| compound | symmetry | measured | method | result |
|---|---|---|---|---|
| AlCr4Ga | P4/mmm | - | r²SCAN | plasma energy ħω_p 1.32 eV; Fermi velocity v_F (rms) 2.28 ×10⁵ m/s; bulk resistivity × electron mean free path 76.3 ×10⁻¹⁶ Ω m²; ω_p,min 0.72 eV; max. plasma freq. 1.54 eV; ρλ along the most favorable axis 58.4 ×10⁻¹⁶ Ω m² |
| C4ScTaZr2 | P2/m | - | r²SCAN | absolute value of the nuclear quadrupole coupling constant of tantalum 627 MHz; highest-frequency Ta NQR line 129 MHz |
| F6K2Zr | Cmcm | F6K2Zr (monoclinic, C2/c): refractive index 1.465 (at 589 nm, single value listed for a biaxial crystal) | r2SCAN shifted to the HSE06 gap | refractive index in the long-wavelength limit 1.50; high-frequency dielectric constant 2.25; RI at 589 nm 1.51; double refraction at long wavelengths 0.021; birefringence Δn at 589 nm 0.022; reciprocal dispersive power 90 |
| CoGaIr2 | Fm-3m | - | r²SCAN | density of states at the Fermi level 1.08 per eV per atom |
| C18H12Br2O2 | P21 | - | r2SCAN+rVV10 | effective electron mass in the a direction 1.5 m_0; electron m* (∥ b) 4.9 m_0; c-axis electron effective mass 24 m_0 |
| LiPu2S4Tl | Cmcm | - | r²SCAN | distance to the convex hull 16 meV per atom; cohesion energy 4.46 eV atom⁻¹; mass density 6.88 g/cm³; ΔE_f with SOC -1.675 eV atom⁻¹ |
| C7H8CuIN2O | P-1 | - | r2SCAN+rVV10 shifted to the HSE06 gap | refractive index in the long-wavelength limit 1.93; high-frequency dielectric constant 3.72; RI at 589 nm 2.02; double refraction at long wavelengths 0.311; birefringence Δn at 589 nm 0.367; reciprocal dispersive power 9.3 |
| AgAu6Ba2Ga | R-3m | - | r²SCAN | L* 81; redness (a*) -6; b* coordinate in CIELAB colour space 5; CIE 1976 a,b chroma 8 |
| pseudowollastonite (CaO3Si) | C2/c | CaO3Si (pseudowollastonite (α)): refractive index 1.61 (at 589 nm, in the basal plane) | r2SCAN shifted to the HSE06 gap | refractive index at 589 nm nearly parallel to a* 1.63; n (E ∥ b, λ = 589 nm) 1.63; refractive index n for 589 nm light polarised at 3° to the c axis 1.66 |
| Cu8K3S6 | C2/m | - | r²SCAN | mean Bader charge on potassium atoms 0.82 e; mean Bader charge on copper atoms 0.42 e; mean Bader charge on sulfur atoms -0.97 e |
| Au9Sn2Sr3 | Immm | - | r²SCAN | average interband contribution to Im(ε) in the 800–2500 nm range 47 |
| Ca6S5Se | C2/m | - | r²SCAN | bulk/shear modulus ratio 1.43; longitudinal sound velocity v_L 6.40 km/s; transverse wave speed c_T 3.86 km/s; v_m 4.26 km/s; Debye temperature θ_D 443 K; lower limit of lattice thermal conductivity 0.95 W/(m K) |